Computed values

* Mn3GaAs in P4/nmm, transition: Néel: r2SCAN linear response Curie-Weiss temperature by linear response -635 K
* intermetallic ScCoSn in P42/mmc, transition: Néel: r2SCAN linear response Curie-Weiss temperature by linear response -240 K, magnon bandwidth by linear response 343 meV, magnon speed by linear response 117.3 km/s
* Li2Mn3Te4 in I-42m, transition: Curie: r2SCAN linear response Curie-Weiss temperature by linear response -1045 K
* intermetallic Mn3Os in I4/mmm, transition: Néel: PBE linear response Curie-Weiss temperature by linear response -1095 K
* La2MnAs2Se in Pmmn, transition: Néel: r2SCAN linear response Curie-Weiss temperature by linear response -1566 K, magnon bandwidth by linear response 128 meV, magnon speed by linear response 41.7 km/s
* Mn2C in Pnnm, transition: Curie: PBE linear response Curie-Weiss temperature by linear response 773 K
* BaFe2OSe2 in Pmmn, transition: Néel: r2SCAN linear response Curie-Weiss temperature by linear response -770 K, magnon bandwidth by linear response 110 meV, magnon speed by linear response 41.3 km/s
* BaCoMnOS2 in P21/m, transition: Néel: r2SCAN linear response Curie-Weiss temperature by linear response -1060 K, magnon bandwidth by linear response 93 meV, magnon speed by linear response 33.7 km/s
* strontium osmium oxide (SrOs2O6) in C2/m: r2SCAN linear response Curie-Weiss temperature by linear response -992 K
* KPdF3 in Pnma, transition: Néel: r2SCAN linear response Curie-Weiss temperature by linear response -905 K, magnon bandwidth by linear response 323 meV, magnon speed by linear response 122.6 km/s
* rubidium manganese titanium chloride (Rb2MnTiCl6) in Pmma, transition: Néel: r2SCAN linear response Curie-Weiss temperature by linear response -237 K
* manganese telluride (MnTe) in P4/nmm, transition: Néel: PBE+U linear response Curie-Weiss temperature by linear response -1138 K, magnon bandwidth by linear response 78 meV, magnon speed by linear response 24.6 km/s; vs experimental value: MnTe (hexagonal, P63/mmc): Curie-Weiss temperature = -690 K (polycrystal, magnetic susceptibility)